Computed values

V14MoIr (P4/mmm, No. 123), neutral Va_V defect (site 3 of 5), 32 atoms per supercell, pure elements as reference by DFT-PBEsol → defect formation energy 2.4 eV
Mg3Y2Si3N8 (Pm, No. 6), neutral v_Mg defect (site 2 of 2), 32 atoms/cell by DFT-PBEsol → theoretical widest gap near the Fermi level 1.162 eV, theoretical gap between filled and empty levels 0.000 eV
Hf3N4 (C2/m, No. 12), Zr_Hf defect (site 2 of 2), 1/12 substitution by DFT (r2SCAN) (remark: doubtful) → substitution energy 0.2 eV
FeIr6Pt (P4/mmm), neutral Fe vacancy, 32-atom cell, from the pure elements by SevenNet-0 (machine-learned potential) → defect formation energy 1.3 eV
Zn2Sn2GeO8 (C2/m), (100) surface, 10.4 Å film by DFT (r2SCAN) (remark: doubtful: it includes the strain energy of another functional's geometry) → surface energy 0.3 J/m2
U2Ru2Sn (100) surface (P4/mbm, No. 127), slab thickness = 3.7 Å by PBEsol+SOC (remark: doubtful: it includes the strain energy of another functional's geometry) → surface energy 1.9 J/m2
Mn2GeBr6 (C2/m, No. 12) by vdW-DF-C09 → volume 27 Å³/atom
KLuO2 (P63/mmc, No. 194) by HISS+SOC → theoretical smallest direct gap 6.171 eV, hole mass (harmonic mean over directions) 1.240 m_e
SrYAuSe3 (P21/m, No. 11) by GAM → theoretical smallest direct gap 0.646 eV
AgGaO2 (100) surface (Pna21, No. 33), slab thickness = 10.9 Å by hybrid DFT (HSE06) → theoretical smallest direct gap 1.821 eV; vs observed: bulk AgGaO2 (β, Pna21): band gap = 2.1 eV
HfZr2S2Te4 (Cm, No. 8) by optPBE-vdW → density of states within about 0.4 eV of the Fermi level 0.285 states/eV per atom
HfWSi2C4 (P3m1, No. 156), Al_Si defect (site 1 of 2), 1/8 substitution by DFT (r2SCAN) → density of states within about 0.4 eV of the Fermi level 0.314 states/eV per atom